Calculated properties

HSE06+D3(BJ) run on HfTiSe₂Te₂ [Pm, monoclinic], +0.5% biaxial strain parallel to (100) finished: calculated band gap = 0.00 eV